WRuCoCu (Pmmm, orthorhombic) was studied in DFT (PBEsol), where its B0 equals 283 GPa.
Within DFT (PBEsol), Mg2HgSTe2 (Imm2) is found to have a B0 of 43 GPa.
LaInS2 (R-3m, rhombohedral) was studied in DFT (PBEsol), where its B0 equals 44 GPa.
Li6As2O6SeS (R3, rhombohedral) was studied in MACE-MPA-0 (machine-learned potential) (remark: doubtful: it relaxed to a cell whose proportions differ from the given one's by over 8%), where its B0 equals 28 GPa.
CaCdO2 (Pnma, orthorhombic) was studied in DFT-LDA (remark: doubtful: the cell is unstable against strain in DFT), where its B0 equals 132 GPa.
Within PET-MAD-S 1.6 (machine-learned potential), ZrWSn2Se3S5 (P1, triclinic) is found to have a B0 of 36 GPa.
Within DFT (PBEsol), WRu2Ir (Cmcm) is found to have a B0 of 359 GPa.
Within BEEF-vdW, Hf6MoWCo4 (I4/mmm, tetragonal) is found to have a B0 of 163 GPa.
CuAl2SbSe2 (I-4m2, tetragonal) was studied in DFT (PBEsol), where its B0 equals 64 GPa.
Ni3Sn2Pb (R32, rhombohedral) was studied in PET-OMat-S (machine-learned potential), where its B0 equals 100 GPa.
LaRh2Cu4 (I4/mmm, tetragonal) was studied in DFT (PBEsol), where its B0 equals 153 GPa.
Within MACE-MPA-0 (machine-learned potential), K2CaCl4 (C2/m, monoclinic) is found to have a B0 of 17 GPa.